First-principles data

With r2SCAN on HSE06 geometries, we obtain for Mn on Ga's site next to Sc on Ga's site in wurtzite GaN in P63mc (charge 0, spin 2, about Cs symmetry, nucleus: Ga with 4 N at 1.93 to 1.96 Å, 3.22 Å from the atom with the most spin, mean of 2 alike) an e²qQ/h for ⁶⁹Ga of -6.91 MHz and a net spin within the atom's Voronoi cell of 0.014 electrons.